Calculated properties

compound; symmetry; system; functional; result
ordered Ge0.5Si1.5C3; Cm, #8; (001) biaxial strain, ε = -2%; PBE; "largest Ge–ligand distance in the first coordination shell 2.426 Å; strain perpendicular to the (001) plane 1.384 %"
ordered NiGe0.5Si0.5; P2_1/m, #11; under uniaxial strain of -1.2% in the [100] direction; PBEsol; "largest Ge–ligand distance in the first coordination shell 2.773 Å; mean lateral strain ε_lat 0.407 %"